Pb$_{2}$ThO$_{4}$ (I4/mmm)
functional: DFT (r2SCAN)
magnetic moment: 0.0 μB/atom

KMn3AsS2 (Immm)
functional: DFT (r2SCAN)
largest atomic moment: 3.90 μB
magnetisation: 0.00 T

Pd$_{5}$Cu$_{10}$Sn$_{3}$ (I4mm)
functional: DFT-PBEsol
volume: 14 Å³/atom

Ni4TeO8 (C2/m)
functional: DFT (r2SCAN)
magnetic moment: 0.2 μB/atom